SnCSi$_{2}$O$_{8}$ (No. 5), -1.5% biaxial strain in the (001) plane by DFT-LDA (remark: doubtful: it includes the strain energy of another functional's geometry) -> E$_{strained}$ − E$_{unstrained}$ -5.030 meV/atom